Simulation summary

According to DFT (r2SCAN), the ruthenium antimonide RuSb [Pnma] has a root-mean-square displacement of Ru along one axis at 0 K of 0.036 Å and a root-mean-square displacement of Sb along one axis at 0 K of 0.034 Å.
At the DFT (r2SCAN) level, the strontium cerium nitride SrCeN₂ [R3̄m] shows a root-mean-square displacement of Sr along one axis at 0 K of 0.040 Å, a root-mean-square displacement of Ce along one axis at 0 K of 0.031 Å and a root-mean-square displacement of N along one axis at 0 K of 0.065 Å.
According to DFT (r2SCAN), the sodium calcium ruthenium oxide NaCa₃RuO₆ [R3̄c] has a root-mean-square displacement of Na along one axis at 0 K of 0.058 Å, a root-mean-square displacement of Ca along one axis at 0 K of 0.048 Å, a root-mean-square displacement of Ru along one axis at 0 K of 0.030 Å and a root-mean-square displacement of O along one axis at 0 K of 0.057 Å.
According to r²SCAN+rVV10, FrCmCl₄ [P1̄] has a root-mean-square displacement of Fr along one axis at 0 K of 0.045 Å, a root-mean-square displacement of Cm along one axis at 0 K of 0.036 Å and a root-mean-square displacement of Cl along one axis at 0 K of 0.063 Å.
At the DFT (r2SCAN) level, GeIrSe [P21] shows a root-mean-square displacement of Ge along one axis at 0 K of 0.036 Å, a root-mean-square displacement of Ir along one axis at 0 K of 0.026 Å and a root-mean-square displacement of Se along one axis at 0 K of 0.034 Å.
According to r²SCAN+U, Sr2FeUO6 [P21/c] has a root-mean-square displacement of Sr along one axis at 0 K of 0.042 Å, a root-mean-square displacement of Fe along one axis at 0 K of 0.042 Å, a root-mean-square displacement of U along one axis at 0 K of 0.026 Å and a root-mean-square displacement of O along one axis at 0 K of 0.062 Å.
At the DFT (r2SCAN) level, schaurteite (Ca₃Ge(SO₄)₂(OH)₆·3H₂O) shows a root-mean-square displacement of Ca along one axis at 0 K of 0.050 Å, a root-mean-square displacement of Ge along one axis at 0 K of 0.037 Å, a root-mean-square displacement of H along one axis at 0 K of 0.140 Å, a root-mean-square displacement of S along one axis at 0 K of 0.043 Å and a root-mean-square displacement of O along one axis at 0 K of 0.065 Å.
At the r²SCAN+U level, double perovskite Ca₂CrSbO₆ shows a root-mean-square displacement of Ca along one axis at 0 K of 0.047 Å, a root-mean-square displacement of Cr along one axis at 0 K of 0.035 Å, a root-mean-square displacement of Sb along one axis at 0 K of 0.027 Å and a root-mean-square displacement of O along one axis at 0 K of 0.055 Å.
At the DFT (r2SCAN) level, Be1 Ge1 Na2 O4 [P2₁/c] shows a root-mean-square displacement of Na along one axis at 0 K of 0.065 Å, a root-mean-square displacement of Be along one axis at 0 K of 0.059 Å, a root-mean-square displacement of Ge along one axis at 0 K of 0.035 Å and a root-mean-square displacement of O along one axis at 0 K of 0.057 Å.
According to DFT (r2SCAN), Mo1 Nd2 O10 Se2 [P1̄] has a root-mean-square displacement of Nd along one axis at 0 K of 0.033 Å, a root-mean-square displacement of Mo along one axis at 0 K of 0.036 Å, a root-mean-square displacement of Se along one axis at 0 K of 0.037 Å and a root-mean-square displacement of O along one axis at 0 K of 0.062 Å.
At the DFT (r2SCAN) level, the scandium nickel germanide ScNiGe [Pnma] shows a root-mean-square displacement of Sc along one axis at 0 K of 0.045 Å, a root-mean-square displacement of Ni along one axis at 0 K of 0.044 Å and a root-mean-square displacement of Ge along one axis at 0 K of 0.039 Å.
At the DFT (r2SCAN) level, NdNiAl [P-62m] shows a root-mean-square displacement of Nd along one axis at 0 K of 0.036 Å, a root-mean-square displacement of Ni along one axis at 0 K of 0.049 Å and a root-mean-square displacement of Al along one axis at 0 K of 0.054 Å.
At the r²SCAN+U level, the barium cobalt ruthenium oxide Ba₃CoRu₂O₉ [Cmcm] shows a root-mean-square displacement of Ba along one axis at 0 K of 0.037 Å, a root-mean-square displacement of Co along one axis at 0 K of 0.040 Å, a root-mean-square displacement of Ru along one axis at 0 K of 0.031 Å and a root-mean-square displacement of O along one axis at 0 K of 0.059 Å.
At the DFT (r2SCAN) level, Cd2 O7 Sb2 [Fd3̄m] shows a root-mean-square displacement of Cd along one axis at 0 K of 0.039 Å, a root-mean-square displacement of Sb along one axis at 0 K of 0.027 Å and a root-mean-square displacement of O along one axis at 0 K of 0.055 Å.
At the DFT (r2SCAN) level, the niobium palladium phosphide Nb₅Pd₄P₄ [I4/m] shows a root-mean-square displacement of Nb along one axis at 0 K of 0.035 Å, a root-mean-square displacement of Pd along one axis at 0 K of 0.036 Å and a root-mean-square displacement of P along one axis at 0 K of 0.044 Å.
According to DFT (r2SCAN), the strontium ruthenium oxide Sr₄RuO₆ [R3̄c] has a root-mean-square displacement of Sr along one axis at 0 K of 0.039 Å, a root-mean-square displacement of Ru along one axis at 0 K of 0.030 Å and a root-mean-square displacement of O along one axis at 0 K of 0.058 Å.